Simulation summary

B3LYP gives In3NP2 (P3m1) (remark: doubtful: the run may have ended in a false, metastable or unconverged electronic or spin state) a calculated bandgap energy of 0.00 eV.